First-principles data

compound; symmetry; functional; permittivity at 633 nm (ε1); permittivity at 633 nm (ε2)
Sc2FeAuC; P4/mmm, No. 123; r2SCAN; 4.8; 15
Y2SnP; R-3m, No. 166; r2SCAN+rVV10; 0.76; 11
BaSrAg2; Fm-3m, No. 225; r2SCAN; 2.6; 7.1
Mg8Ag6In; R-3, No. 148; r2SCAN; -11; 12
MnTaTe4; P-3m1, No. 164; r2SCAN+rVV10; 3.0; 9.5
MgZr8; I4/mmm; r2SCAN; -4.8; 20
Sc4CPS2; P2/m, No. 10; r2SCAN; 12; 6.5
BaSbP; P2_1/m, No. 11; r2SCAN+rVV10; -3.9; 12
La2Ir3ZnAl4; P-4m2, No. 115; r2SCAN; -2.5; 17
Sr3LaFe4O12; Im-3m, No. 229; r2SCAN+U; 3.9; 2.4
MgIrPtIn; F-43m, No. 216; r2SCAN; -5.0; 16
rock-salt ScSb; Fm-3m, No. 225; r2SCAN+rVV10; 7.9; 16
Rh2SbTe3; Pm, No. 6; r2SCAN; 15; 17
ScAg5Zn6; Immm; r2SCAN; -21; 23
Y3Zn9Al2; Immm, No. 71; r2SCAN; -5.0; 19
La2Pt2Zn3; C2/m, No. 12; r2SCAN; -2.6; 19
La6Mg2ON; Fm-3m, No. 225; r2SCAN+rVV10; -9.7; 19
ScAlB4; Cmmm, No. 65; r2SCAN; 1.4; 13
CaPdPt; Imma, No. 74; r2SCAN; -9.4; 15
Ba3Ag2Si2; C2/m, No. 12; r2SCAN; 3.1; 14
Nb6MoCo; I4/mmm, No. 139; r2SCAN; -7.6; 30
Nb6MnAl2; P-62m, No. 189; r2SCAN; 2.5; 25
Y4AgSe2S; P2/m, No. 10; r2SCAN; -2.1; 10
C15b ZrNi5; -; r2SCAN; -11; 25